formula	space group	system	theory	remark	isotropic on-site force constant of Pt [eV/Å²]
3C-silicon carbide	F-43m, cubic	substitutional Pt impurity at the C site ($\mathrm{Pt_{C}}$), net charge +2 e	HSE06 hybrid DFT	from a small supercell, whose images affect the defect strongly	22.9